DFT results

According to r2SCAN meta-GGA, rhombohedral gallium phosphide (R-3m) has a ΔE relative to the ZB phase of 150.0 meV per atom.